Simulation summary

A 2D form of InSbTe3 (No. 160) (thickness of 3 layers) was studied in DFT-LDA (remark: doubtful), where its density of states within about 0.2 eV of the Fermi level equals 0.167 states/eV per atom.